Calculated properties

According to r²SCAN, rhombohedral Ni₄SeTe₃ in R3m (remark: without LO-TO splitting) has a highest zone-center phonon frequency of 266 cm⁻¹.

At the GGA-PBEsol level, K2PtP2 in Cmcm (remark: without LO-TO splitting) shows a highest zone-center phonon frequency of 492 cm⁻¹.

According to r²SCAN, RbBaSrO6Cl in R3m (remark: without LO-TO splitting) has a highest zone-center phonon frequency of 688 cm⁻¹.

At the r²SCAN level, tetragonal CaPdAl₆ in P4/mmm (under biaxial strain of -0.8% in the (001) plane) (remark: without LO-TO splitting) shows a highest zone-center phonon frequency of 398 cm⁻¹.